DFT results

* black orthorhombic CsPbI3, (001) biaxial strain, ε = -1%: HSE lowest zone-center optical phonon frequency (negative if imaginary) 14.84 cm⁻¹
* ordered Ge0.25Si0.75 (P-4m2), pressure: 6 GPa: PET-MAD-S 1.6 (machine-learned potential) average lattice thermal conductivity at 300 K 93.90 W/(m K), κL (⊥ c, 300 K) 99.51 W/(m K), c-axis lattice thermal conductivity at 300 K 82.69 W/(m K), direction-averaged lattice contribution to the thermal conductivity at 300 K with every element isotopically pure 105.4 W/(m K) [measured: Ge0.25Si0.75 (alloy, amorphous): thermal conductivity = 0.76 W/(m K) (film, differential 3-omega), thermal conductivity = 0.76 W/(m K) (298 K, cross-plane, sputtered film)]
* Zr3HfCN3 (Amm2): HSE theoretical energy gap 0.0 eV
* epsilon-Cu3Sn (Pmmn), (010) biaxial strain, ε∥ = -3.6%, ε⊥ = 0: r²SCAN (remark: without LO-TO splitting) top zone-centre optical mode 267 cm⁻¹